Simulation summary

rhombohedral Sc₂GeTe [R3̄m, rhombohedral]; DFT-r2SCAN; length of lattice vector a 4.012 Å; unit-cell edge length c 20.13 Å
monoclinic Tl₈Al [C2/m, monoclinic]; DFT-PBEsol; length of lattice vector a 11.85 Å; lattice constant b 11.54 Å; unit-cell edge length c 3.817 Å; crystal density 11.16 g cm⁻³; average nearest-neighbour interatomic distance 3.228 Å; average distance d_avg from Al to the 8 nearest atoms 3.189 Å
triclinic K₂GeSe₃ [P1̄, triclinic]; DFT-r2SCAN; length of lattice vector a 6.899 Å; lattice constant b 7.474 Å; unit-cell edge length c 8.599 Å
rhombohedral MgLa₂GeO₆ [R3̄, rhombohedral], substitutional Bi impurity at the Ge site, site fraction 1/7; DFT-r2SCAN; length of lattice vector a 5.582 Å; unit-cell edge length c 13.43 Å; mean dopant–neighbour distance over the 6 closest atoms 2.150 Å; lattice volume change on a per-atom basis 2.994 %
tetragonal Pt₅SnP [P4/mmm, tetragonal]; DFT-r2SCAN; length of lattice vector a 3.955 Å; unit-cell edge length c 7.109 Å
rhombohedral VZn₃Ga₃ [R3̄m, rhombohedral]; DFT-r2SCAN; length of lattice vector a 5.279 Å; unit-cell edge length c 13.52 Å
HfMo3Se2Te6 [P3m1], Cl substituting for Te (site 5 of 6), 1 in 24; r²SCAN+rVV10; length of lattice vector a 3.560 Å; unit-cell edge length c 27.58 Å; mean dopant–neighbour distance over the 3 closest atoms 2.486 Å; lattice volume change on a per-atom basis -0.957 %
orthorhombic Fe₅Ni₆Ge [Immm, orthorhombic]; DFT-PBEsol; length of lattice vector a 3.525 Å; lattice constant b 7.090 Å; unit-cell edge length c 10.48 Å; crystal density 8.930 g cm⁻³; average nearest-neighbour interatomic distance 2.450 Å; closest atom–atom distance 2.431 Å
tetragonal Au₆Ag [P4/mmm, tetragonal], substitutional Ni impurity at the Au site (12-fold site), site fraction 1/24; DFT-r2SCAN; length of lattice vector a 4.015 Å; unit-cell edge length c 8.059 Å; mean dopant–neighbour distance over the 12 closest atoms 2.831 Å; lattice volume change on a per-atom basis -1.323 %
thortveitite-type Ca2As2O7 [C2/m], Se substituting for O (site 1 of 3), 1 in 21; DFT-HSE06; length of lattice vector a 7.154 Å; lattice constant b 9.119 Å; unit-cell edge length c 5.057 Å; lattice volume change on a per-atom basis 1.739 %
monoclinic PtPdNi₃ [C2/m, monoclinic]; DFT-r2SCAN; length of lattice vector a 8.461 Å; lattice constant b 2.654 Å; unit-cell edge length c 11.40 Å
trigonal Cd₆S₂Se₃Te [P3m1, trigonal], substitutional Ag impurity at the Cd site (site 3 of 6), site fraction 1/24; DFT-PBEsol; length of lattice vector a 4.263 Å; unit-cell edge length c 21.11 Å; mean dopant–neighbour distance over the 4 closest atoms 2.580 Å; lattice volume change on a per-atom basis -0.678 %
orthorhombic BaMgSi [Pnma, orthorhombic]; DFT-PBEsol; length of lattice vector a 8.140 Å; lattice constant b 4.761 Å; unit-cell edge length c 8.257 Å
hexagonal SnGe [P6₃mc, hexagonal]; DFT-r2SCAN; length of lattice vector a 4.325 Å; unit-cell edge length c 14.20 Å; crystal density 5.527 g cm⁻³; average nearest-neighbour interatomic distance 2.649 Å; closest contact distance among atoms other than hydrogen 2.647 Å
orthorhombic NbMo₃S₄Se₄ [Pmm2, orthorhombic], substitutional Te impurity at the Se site (next to 3 Mo), site fraction 1/8; r²SCAN+D3(BJ); length of lattice vector a 3.294 Å; lattice constant b 12.65 Å; unit-cell edge length c 5.698 Å; mean dopant–neighbour distance over the 3 closest atoms 2.704 Å; lattice volume change on a per-atom basis 1.668 %
inverse spinel MgIn₂O₄ [Imma, orthorhombic], substitutional Ge impurity at the In site (6-fold site), site fraction 1/8; DFT-r2SCAN; length of lattice vector a 6.227 Å; lattice constant b 6.320 Å; unit-cell edge length c 8.756 Å; mean dopant–neighbour distance over the 6 closest atoms 1.937 Å; lattice volume change on a per-atom basis -1.828 %